DFT results

## La3MnBi5 in P63/mcm
r²SCAN+rVV10 results
states at Fermi level with spin-orbit coupling: 0.43 per eV per atom

## Bi3 C2 La7 in Cmmm
r²SCAN+rVV10 results
states at Fermi level with spin-orbit coupling: 0.60 per eV per atom